Calculated properties

* ferroelectric orthorhombic hafnium dioxide, interstitial oxygen next to interstitial oxygen, charge -1, spin 1/2, about C1 symmetry, nucleus: Hf with 8 O at 2.03 to 2.29 Å, 4.29 Å from the atom with the most spin: HSE06 (remark: this charge is never the stable one; the electron may be partly the host's own; the isotropic part lacks core polarization) ¹⁷⁷Hf HFC principal value Aii (lowest in magnitude) 4.81 MHz, intermediate-magnitude principal value of the ¹⁷⁷Hf hyperfine tensor 4.88 MHz, largest-magnitude principal value of the ¹⁷⁷Hf hyperfine tensor 16.4 MHz